First-principles data

amorphous In-Ga-Zn oxide (In:Ga:Zn = 2:1:1), In atom (with a share of the trapped electrons; neighbours O at 2.11, 2.22, 2.23 and 2.42 Å; nearest metal Zn at 2.56 Å; 2.94 Å from the defect) at an O vacancy holding one H (charge -1; as H on metal; the missing O was bonded to 2 In and 2 Zn; nearest metals Zn at 1.5 Å, Zn at 2.1 Å, In at 2.5 Å, In at 2.5 Å and In at 2.9 Å) by LAK ΔSCF on r2SCAN geometries (remark: not checked against measurements; a learned potential made the glass; it may ionize in a larger cell; metals trap two of the electrons, and in HSE06 such forms are almost never as stable as charge +1; includes a lasting rearrangement of the glass; without the cell's charged background, about 0.2 eV higher per unit of positive charge) → indium 3d core-level binding energy minus its mean value in the film without defects -0.32 eV
gaseous Mo(PhMe)2, at 10 Pa with 100 Pa N2 as the bath gas by unimolecular rate theory on ωB97M(2)//PBE0-D3(BJ) (remark: the same calculation in ωB97M-V missed its lab check on main-group rates) → log10 of the upper-bound overall first-order rate of one-step unimolecular decomposition in s⁻¹ at 100 °C -33.4, log10 of the upper-bound overall first-order rate of one-step unimolecular decomposition in s⁻¹ at 200 °C -22.0, log10 of the upper-bound overall first-order rate of one-step unimolecular decomposition in s⁻¹ at 300 °C -14.6, log10 of the upper-bound overall first-order rate of one-step unimolecular decomposition in s⁻¹ at 400 °C -9.4, lower-limit temperature for total one-step unimolecular decomposition at 0.01 s⁻¹ 625 °C
amorphous InGaZnO4 (a-InGaZnO4), Ga atom (bonded to 5 O; 3.35 Å from the defect) at an O vacancy (charge +2; the missing O was bonded to 2 In and 2 Zn; nearest metals Zn at 2.1 Å, In at 2.3 Å, In at 2.4 Å, Zn at 2.6 Å and Ga at 3.2 Å) by r2SCAN (remark: such values missed their lab check; a learned potential made the glass) → C_Q(⁷¹Ga) -15.1 MHz, electric-field-gradient (EFG) asymmetry η 0.38
the gas-phase dissociative ionization e⁻ + BMe2(SiCl3) → BMe2 + SiCl3⁺ + 2 e⁻ by CCSD(T)//ωB97X-D3(BJ) (remark: not checked against measurements) → thermochemical reaction threshold ΔE(0 K) 11.70 eV
low quartz (SiO2), Ge_Si–V_O, charge +1, spin 1/2, about C1 symmetry, nucleus: O with 1 Si at 1.61 Å and 1 Ge at 1.75 Å, 1.75 Å from the atom with the most spin, the 2nd highest in isotropic coupling's size of 3 such by HSE06 (remark: this charge is never the stable one) → ¹⁷O HFC principal value Aii (lowest in magnitude) -71.0 MHz, ¹⁷O HFC principal value Aii (second largest in magnitude) -71.3 MHz, ¹⁷O principal hyperfine coupling constant (largest in magnitude) -106 MHz, core spin-polarisation contribution to A_iso(¹⁷O) 7.77 MHz
a-Al2O3 (7.2 OH/nm²), reaction SnCl4 → SnCl3* + Cl*, supercell area of 1.11 nm² by rev-vdW-DF2//r2SCAN+rVV10 (remark: r2SCAN+rVV10 missed its lab check on barriers; one patch of a glass that a learned potential made; other bonds change too; the slab has a lower form) → activation energy from the adsorbed state 0.49 eV, ΔETS (vs. separated reactants) -0.75 eV
gaseous OsOCl, name: chlorooxoosmium by B2GP-PLYP-D3(BJ)//ωB97X-D3(BJ) (remark: not checked against measurements) → vertical ionization energy 9.45 eV, electron affinity (adiabatic) 2.20 eV, vertical detachment energy of the anion 2.75 eV
aqueous reaction between the OH⁻ anion and Si(CH2SiH3)(OH)2-CH2SiH3 (a cluster analogue of SiC or SiCO) that breaks the Si–C linkage, associative attack at 1 molar etchant, with 3 more water molecules included explicitly by DLPNO-CCSD(T)/CBS//B3LYP-D4 plus ωB97M-V/SMD solvation (remark: this method missed its lab check) → Gibbs energy of activation at 25 °C taken as the largest increase from the reactants or any preceding minimum 113.2 kJ mol⁻¹, log10 of the Eyring rate constant per bond (s⁻¹) at 25 °C and 1 M etchant -7.0
aqueous cleavage of the Ge-Ge bond of GeH2(GeH3)-GeH3 (a cluster model of germanium) by HF with H3O⁺, 3 further explicit waters, etchant at 1 mol/L, its parts already together, an alternative to the lowest path found, dissociative path by ωB97M-V/SMD//B3LYP-D4 (remark: this method missed its lab check; rough, as a constrained structure stands in for a saddle; ωB97M-V's barriers for Ge and SiGe are far above those from measured etch rates) → Gibbs energy of activation at 25 °C taken as the largest increase from the reactants or any preceding minimum 180.5 kJ mol⁻¹
aminated monoclinic HfO2(001), with 3.8 bridging NH2 and 3.8 bridging OH per nm², band of the rock of NH2 bonded to two Hf (4 modes per cell), simulation cell of 1.1 nm² by r2SCAN+rVV10 (remark: such values missed their lab check in r2SCAN+rVV10) → minimum harmonic wavenumber among the band's modes 584 cm⁻¹, harmonic vibrational frequency of the band's highest mode 590 cm⁻¹
Mo3Al (Pm-3n), off-center F on Al's site by PBEsol (remark: not checked against measurements) → formation energy relative to the most stable F site in the extreme Mo-rich limit, where a native defect has zero formation energy 0.00 eV, formation energy relative to the most stable F site in the extreme Al-rich limit, where a native defect has zero formation energy 1.80 eV, formation energy above that of the most favorable F site, for chemical potentials at the middle of their allowed range 0.53 eV
Si2H6* → SiH3SiH2* + H* on Mo(110) precovered with 7.1 F/nm², A = 1.12 nm² by r2SCAN+rVV10//rev-vdW-DF2 (remark: not checked against measurements; the layer rearranges into a higher form than its reference, and a lower one may exist; an adsorbate has partly split; an adsorbed state may be short-lived; it may split as it lands) → reaction energy for separately adsorbed reactants and products -1.31 eV
unsupported 8-cation-layer ZrO2 (100) slab cleaved from the tetragonal P42/nmc phase, indexing cell 3.6 Å × 3.6 Å × 5.2 Å, H2O uptake of 5 per 37 Å² per side by r2SCAN+rVV10 (remark: not checked against measurements) → formation energy relative to monoclinic P21/c bulk and gas-phase H2O at 0 K -169.5 meV per cation, bulk energy difference ΔE, parent phase minus monoclinic (P21/c) phase 60.9 meV per cation
Cu (111), bare, reaction RuCp2 → C10H9Ru* + H* (by C-H scission; RuCp2 = bis(cyclopentadienyl)ruthenium) at a full inhibitor layer of ethanol (bound by EtOH → C2H5O* + ½ H2; 4.7 per nm²), less one molecule per cell,, supercell area of 1.48 nm² by optB88-vdW//r2SCAN+rVV10 (remark: not checked against measurements; the inhibitors move aside, over an unknown barrier) → ΔE, separated reactants → adsorbed products 0.14 eV
hydroxylated anatase TiO2(001), with 4.7 terminal OH per nm², etch step *Ti + *OH + HCl(g) + H2O(g) → *Ti-Cl + H2O(g) + H2O(g) (HCl turning OH into H2O, with H2O as the proton's relay), 1.28 nm² cell by ωB97M-V//r2SCAN+rVV10 (remark: not checked against measurements; a barrierless path may exist; a higher saddle may lie on the way; the saddle covers only a later part of the step; the saddle covers only part of the step) → Ea,rev (from the adsorbed products) 0.71 eV
In-Ga-O in the amorphous phase (In:Ga at. ratio 3:1), In atom (neighbours O at 2.14, 2.19, 2.21, 2.25 and 2.34 Å; nearest metal Ga at 3.04 Å; 2.11 Å from the defect) at an O vacancy (charge +1; the missing O was bonded to 1 In and 2 Ga; nearest metals Ga at 1.7 Å, In at 2.1 Å, Ga at 2.4 Å, Ga at 2.7 Å and Ga at 3.5 Å) by r2SCAN (remark: not checked against measurements; a learned potential made the glass; this method's Ga and In couplings were 30 to 70% too small in two measured radicals; the isotropic part lacks core polarization; this form is never the stable one in HSE06) → isotropic ¹¹⁵In HFCC 1213 MHz, A_min(¹¹⁵In) (hyperfine principal value of smallest magnitude) 1168 MHz, middle eigenvalue of the In-115 hyperfine matrix (ordered by magnitude) 1170 MHz, largest-magnitude principal value of the ¹¹⁵In hyperfine tensor 1302 MHz
Al0.67Sc0.33N (wurtzite), Ga content 25% of cation sites, stress-free, Al20Sc16Ga12N48 SQS supercell, one configuration by LDA (remark: the same calculation in r2SCAN+rVV10 missed its lab check) → ordinary component of the high-frequency dielectric tensor, E ⊥ c 5.64, ε∞ (E ∥ c) 5.91
the reaction CH2CCCCH2* → CH2CC* + CH2C* on Sc/Si-terminated ScSi(010) (axes c < a < b) by RPBE//rev-vdW-DF2 → forward barrier Ea,fwd, referenced to the adsorbed reactant 1.46 eV, Ea,app (from the gas-phase reactant) -0.76 eV
a-InGaZnO (In:Ga:Zn = 1:3:6), O atom (neighbours Ga at 1.84 Å (which has 4 O), Ga at 1.87 Å (4 O), Zn at 2.01 Å (5 O)), pristine structure from quench run 1, 1 eV line broadening, absolute energy scale set by the measured peak of ZnO by r2SCAN with half a core hole (remark: such values missed their lab check; a learned potential made the glass) → oxygen K-edge XAS onset (0.25 Mb cross-section threshold) 532.30 eV, center of mass of the O K-edge XAS spectrum between 528 and 548 eV 539.20 eV, O K-edge XANES peak energy (peak 1 of 3) 535.0 eV, O K-edge NEXAFS peak energy (2nd peak out of 3) 537.5 eV, hν at O K-edge XAS peak 3 of 3 542.9 eV
gaseous AlCl(NH2)2⁺, doublet, cation of: diamidochloroaluminium by ωB97X-D3(BJ) → d(Al–Cl) 2.034 Å, length of the shortest bond between central Al and ligand N 1.732 Å, longest Al(center)–N(ligand) distance 1.937 Å, smallest Cl–Al–N bond angle 111 deg, θ_max(Cl–Al–N) 141 deg, nitrogen–aluminum–nitrogen angle 108 deg
clean (110) surface of RuAl, Hf atom (bonded to 4 I, and to 2 Ru and 2 Al of the surface) of intact adsorbed HfI4, surface coverage 1.00 nm⁻² by RPBE ΔSCF on r2SCAN+rVV10 geometries (remark: its lab check passed, but had no case like this; partly dissociated, with a bond stretched by over 18%; its calibration, in a metal, may not carry over; less sure for a transition metal in a compound) → Hf 4f7/2 XPS peak position on a Fermi-referenced binding-energy scale calibrated with one measured line 15.32 eV
otherwise H-terminated Si(001)-2×1, band of the scissor of SiH2 bonded to two Si (one mode per cell) at the reacting site before the step Cl* + H* → HCl(g) (with both atoms from the first of two neighbouring top atoms that aren't dimerised (SiH-Cl and SiH-H); each site atom also has an outer H), simulation cell of 2.4 nm² by r2SCAN+rVV10 → harmonic vibrational wavenumber ν̃ 905 cm⁻¹, harmonic wavenumber with deuterium substituted for hydrogen 653 cm⁻¹
Si segregant at the N-terminated Ir(111)/TiN(111) coincidence interface, solute at the most compressed of the Ir sites, 1.02 nm² of interface per solute, matching 16:13 surface unit cells, rotated 13.9°, TiN at 0.8% and 0.8% strain by r2SCAN (remark: not checked against measurements; an idealized interface, with no sites tried inside the TiN) → segregation energy relative to a substitutional site in bulk Ir (negative = favorable segregation) -0.65 eV
breakdown of CH3N(C)CH2CN(CH)CH3 already adsorbed on nickel (111) into CH3N(C)CH2C* and CH3NCH* by optB88-vdW//rev-vdW-DF2 (remark: not checked against measurements) → reaction energy for separately adsorbed reactants and products -0.72 eV
Σ21 (541)[-111] symmetric tilt grain boundary in bcc Fe by r2SCAN (remark: not checked against measurements; r2SCAN probably overstates its magnetism) → ideal work of separation 3.99 J/m2
oxygen vacancy near the a-HfO2/a-InGaZn4O7 interface, 1.8 Å into the amorphous HfO2 from interface 1, total charge +2, reaction: H in the O vacancy + H on a nearby anion → the vacancy + H2 by HISS (remark: one path at one site in one model; may include a change elsewhere in the stack; the reactants have a lower arrangement; not checked against measurements) → ETS − EIS 0.09 eV, reaction energy, ΔE -0.82 eV
single Mo-for-S substitution in a freestanding 2H-MoS2 monolayer strained in plane to εxx = εyy = −2% by HSE06 (remark: such values missed their lab check) → (1+/0) donor level above the valence band 0.63 eV, (1+/0) donor level below the conduction band 1.87 eV, Fermi-level position of the +1/0 charge-state transition, with the vacuum level as zero -5.65 eV, (0/1-) acceptor level above the valence band 1.69 eV, (0/1-) acceptor level below the conduction band 0.81 eV, Fermi-level position of the 0/-1 charge-state transition, with the vacuum level as zero -4.59 eV
beta-Si3N4 (0001) with 6.0 OH and 6.0 NH groups per nm², reaction O-H* + HfCl4 → O-HfCl3* + HCl, 1.50 nm² slab cell, gas phase at 10 Pa by transition-state theory on ωB97M-V//r2SCAN+rVV10 (remark: r2SCAN+rVV10 missed its lab check on sticking probabilities; a lower path may exist; includes a surface proton's move; the slab has a lower form) → log10 of the site-normalised net rate (s⁻¹) at 150 °C, parallel reactions not considered -6.6, log10 of the site-normalised net rate (s⁻¹) at 250 °C, parallel reactions not considered -3.0, log10 of the site-normalised net rate (s⁻¹) at 350 °C, parallel reactions not considered -1.3, log10 of the site-normalised net rate (s⁻¹) at 450 °C, parallel reactions not considered -1.2
Ru(0001) with no preadsorbed species, band of the Hf-Cl stretch of Cl bonded to Hf (one mode per cell) at the reacting site after the step HfCl4 → HfCl3* + Cl*, simulation cell of 1.0 nm² by rev-vdW-DF2 (remark: not checked against measurements; the product may have lower forms) → infrared intensity I⊥ (per cell, field perpendicular to the surface plane) 19 km/mol
the Σ51 (551)[1-10] symmetric tilt grain boundary in diamond-cubic C by PBEsol (remark: not checked against measurements) → γGB 2.459 J/m2
TiB2 (P6/mmm), Al_B by PBEsol on r2SCAN geometries (remark: not checked against measurements; may not be converged with the cell's size) → defect formation energy of dissolved Al, chemical potentials fixed by bulk Al and bulk B 4.74 eV
(010) YF3 surface, ligand transfer F* + SiCl2(CH3)2 → Cl* + SiFCl(CH3)2, which hands Cl to a top Y atom (originally bonded to 8 F), cell area 1.66 nm² by r2SCAN+rVV10 (remark: not checked against measurements) → adsorption energy E_ads prior to reaction, with negative values for exothermic adsorption -0.61 eV, overall reaction energy, separated reactants to separated products -0.35 eV, reaction energy before product desorption, relative to the separated reactants -1.11 eV, ΔE_des of the gaseous product 0.76 eV